Calculated properties

Y2Ag2Sn (space group P4/mbm)
functional: GGA-PBEsol
formation energy: -0.50 eV/atom

scandium telluride (ScTe4) (space group P4/mcc)
functional: OFR2
remark: doubtful: it includes the strain energy of another functional's geometry
formation energy: -0.62 eV/atom

intermetallic Ni6AuAg3Sn2 (space group P3m1)
functional: PET-OMat-S (machine-learned potential)
formation energy: 0.03 eV/atom

TaTiNi10 (space group C2/m)
functional: GGA-PBEsol
formation energy: -0.29 eV/atom

Bi2O2BrI (space group P4mm), two-dimensional structure, number of layers: 1
functional: r²SCAN+D3(BJ)
formation energy: -1.23 eV/atom

barium zinc oxide (Ba2ZnO3) (space group C2/c)
functional: HSE
formation energy: -2.32 eV/atom

calcium copper fluoride (CaCuF5) (space group C2/c)
functional: SOGGA11
remark: not the ground state; doubtful: it includes the strain energy of another functional's geometry
formation energy: -2.17 eV/atom

Ga3AlSeTe5 (space group Cm)
functional: WC
remark: doubtful: it includes the strain energy of another functional's geometry
formation energy: -0.33 eV/atom

magnesium iron tantalum oxide (Mg2FeTaO6) (space group R3)
functional: r²SCAN
remark: not the ground state
formation energy: -2.71 eV/atom

intermetallic Sc6Au5Ag (space group Cmmm)
functional: GGA-PBEsol
formation energy: -0.75 eV/atom

RbKZn2P2 (space group P-3m1)
functional: PBEsol+D3
remark: doubtful: it includes the strain energy of another functional's geometry
formation energy: -0.44 eV/atom

calcium manganese iridium germanide (CaMnIrGe2) (space group I-4m2)
functional: PET-OMat-S (machine-learned potential)
formation energy: -0.52 eV/atom

Ba2SiTe4 (space group Ama2)
functional: PET-OMat-S (machine-learned potential)
formation energy: -1.07 eV/atom

rock-salt TaC (space group Fm-3m)
functional: r²SCAN+rVV10
remark: doubtful: it includes the strain energy of another functional's geometry
formation energy: -0.73 eV/atom
experimental value: formation enthalpy -143.1 kJ/mol (cubic, 298 K)

intermetallic TaNb2Mo3 (space group Pmma)
functional: SevenNet-0 (machine-learned potential)
formation energy: -0.17 eV/atom

B2PSb (space group R3m)
functional: HSE
remark: doubtful: it includes the strain energy of another functional's geometry
formation energy: 0.08 eV/atom

intermetallic CaIrGaAl (space group R3m)
functional: GGA-PBEsol
formation energy: -0.58 eV/atom

Cd5S3Te2 (space group R3m)
functional: GGA-PBEsol
formation energy: -0.49 eV/atom

La2GaAl7 (space group P-4m2)
functional: AM05
formation energy: -0.34 eV/atom

Ti3Ir (space group Fm-3m)
functional: r²SCAN
formation energy: -0.56 eV/atom

barium zinc phosphide (BaZnP) (space group C2/m)
functional: PBEsol+D3
remark: doubtful: it includes the strain energy of another functional's geometry
formation energy: -0.67 eV/atom

intermetallic Co3Cu5 (space group R-3m)
functional: r²SCAN
formation energy: 0.08 eV/atom

NbMoS3Se (space group Pm), two-dimensional structure, number of layers: 1
functional: r²SCAN
remark: doubtful: it includes the strain energy of another functional's geometry
formation energy: -1.01 eV/atom

intermetallic FeAl (space group Imma)
functional: GGA-PBEsol
formation energy: -0.28 eV/atom
experimental value: FeAl (B2, Pm-3m): formation enthalpy -12.2 kcal/mol, or -0.265 eV/atom

AgIBr2 (space group C2/m)
functional: LDA
remark: doubtful: it includes the strain energy of another functional's geometry
formation energy: -0.47 eV/atom

tin lead oxide (Sn5PbO8) (space group P-1)
functional: r²SCAN+rVV10
formation energy: -1.48 eV/atom

zirconium tantalum nitride (Zr4TaN4) (space group I4/m)
functional: optPBE-vdW
remark: doubtful: it includes the strain energy of another functional's geometry
formation energy: -1.62 eV/atom

BiGaO3 (space group P21/c)
functional: GGA-PBEsol
formation energy: -1.56 eV/atom

barium copper arsenide (BaCuAs) (space group P2_13)
functional: HSE
formation energy: -0.86 eV/atom

intermetallic Ni3PtCu12 (space group Im-3m)
functional: LDA
remark: doubtful: it includes the strain energy of another functional's geometry
formation energy: 0.01 eV/atom

Zr3TiSe8 (space group P-3m1)
functional: LDA
remark: doubtful: it includes the strain energy of another functional's geometry
formation energy: -1.26 eV/atom

Pb6STe5 (space group P-3m1)
functional: HSE
formation energy: -0.47 eV/atom